hybrid DFT (HSE06) predicts that MoCu2 (P6/mmm, #191) has a bulk modulus of 192 GPa. PET-OMat-S (machine-learned potential) predicts that Li2CuAs (F-43m) has a bulk modulus of 65 GPa. DFT (PBEsol) gives Pt2CuIn (I4/mmm, #139) a bulk modulus of 198 GPa. DFT (PBEsol) gives BaAlAu2Zn (I-4m2, #119) a bulk modulus of 69 GPa. HSEsol predicts that Mg4BeSe2Te3 (Imm2) has a bulk modulus of 47 GPa. EAM (force field) gives MoAl5 (Amm2, #38) a bulk modulus of 77 GPa. DFT (PBEsol) predicts that CsPN2 (Fd-3m) has a bulk modulus of 174 GPa. hybrid DFT (HSE06) gives SrYAl4 (F-43m, #216) a bulk modulus of 65 GPa. MACE-MPA-0 (machine-learned potential) gives Sc2AsSe (R-3m) a bulk modulus of 72 GPa. SevenNet-l3i5+D3(BJ) (machine-learned potential) predicts that ordered HgBr1.5I0.5 (Cm, #8) has a bulk modulus of 9 GPa. DFT (PBEsol) gives Ba2Sb2O5 (P2_1/c, #14) a bulk modulus of 60 GPa. DFT (PBEsol) predicts that La3YSe8 (Cm) has a bulk modulus of 61 GPa. PET-OMat-S (machine-learned potential) gives Ti3Fe (Immm) a bulk modulus of 131 GPa. PET-OMat-S (machine-learned potential) gives HfTiGa2Sb2 (Imma) a bulk modulus of 82 GPa. PET-MAD-S 1.6 (machine-learned potential) gives AgCu2InSe4 (I-42m, #121) a bulk modulus of 60 GPa. PET-MAD-S 1.6 (machine-learned potential) gives CsRb2I3 (P-3m1, #164) a bulk modulus of 10 GPa.